{"formula": "P substituting for Al at the coincidence interface of RuAl(110) with N-terminated TiN(111)", "case": "most stable site, one solute atom per 1.64 nm², matched at 13:21 surface cells, rotated by 11.3°, TiN strained by 1.7% and -1.2%", "xc": "r²SCAN", "remark": "an idealized interface, with no sites tried inside the TiN", "shortest P-Ru distance from the solute [angstrom]": 2.38, "shortest P-Al distance from the solute [angstrom]": 2.93, "Bader charge on the P solute atom [e]": -0.29, "Voronoi cell volume of the P solute [Å^3]": 12.2}